Calculations on the (010) surface of wolframite-type ScTaO4 in P2/c with band alignment (HSE06, as a correction to r2SCAN) yield a HSE06 CBO vs. GaN of 0.84 eV, an E_v(GaN) − E_v at the HSE06 level of 1.80 eV and a HSE06 barrier min(Φ_e, Φ_h) for injection from GaN at the most stable surface of 0.84 eV.
With band alignment (HSE06, as a correction to r2SCAN), we obtain for a (10-10) slab of hexagonal SrSnO3 (strontium stannate) in P6_3/mmc a HSE06 CBO vs. GaN of -0.34 eV, an E_v(GaN) − E_v at the HSE06 level of 0.04 eV and a HSE06 barrier min(Φ_e, Φ_h) for injection from GaN at the most stable surface of -0.34 eV.